DFT results

Cu (copper) [Fm-3m], ordered alloy with Li substituting for 1 of 16 Cu atoms, Cu15Li (charge state 0, space group Im-3m)
functional: PBEsol
average lattice parameter a referred to the host unit cell: 3.565 Å